Calculated properties

r2SCAN on HSE06 geometries run on monoclinic HfO2 [P21/c], Mg on Hf's site next to interstitial H, charge 0, spin 1/2, about C1 symmetry, nucleus: O with 1 H at 1.69 Å, 2 Hf at 2.06 to 2.10 Å and 1 Mg at 2.11 Å, 2.7 Å from the atom with the most spin (remark: this charge is never the stable one; in a test radical the isotropic part was over 25% off the all-electron value) finished: isotropic ¹⁷O hyperfine coupling a = -9.87 MHz, axial ¹⁷O hyperfine coupling b (A∥ = a + 2b) = -7.10 MHz